harmonic transition-state theory on rev-vdW-DF2 predicts that the reaction Mo((CH3)3CN)2Cl2* + Si(CH3)3* → Mo((CH3)3CN)2Cl* + SiCl(CH3)3* on Mo(110) (remark: this method missed its lab check on barriers) has a log10 k<sub>fwd</sub> (s⁻¹ per site, unit coverages) at 200 °C of -7.3, a log10 k<sub>fwd</sub> (s⁻¹ per site, unit coverages) at 300 °C of -3.5, a log10 k<sub>fwd</sub> (s⁻¹ per site, unit coverages) at 400 °C of -0.9 and a log10 of the reverse rate coefficient in s⁻¹ per surface site at 300 °C, for unit coverages of the reacting species of 7.8.
harmonic transition-state theory on RPBE//rev-vdW-DF2 predicts that breakdown of CHCNC already adsorbed on ruthenium (10-15) into CHC* and CN* has a 200 °C forward rate constant, log10(k/s⁻¹) of 9.9, a 300 °C forward rate constant, log10(k/s⁻¹) of 10.7, a 400 °C forward rate constant, log10(k/s⁻¹) of 11.2 and a log10 of the reverse rate coefficient in s⁻¹ per surface site at 300 °C, for unit coverages of the reacting species of -6.6.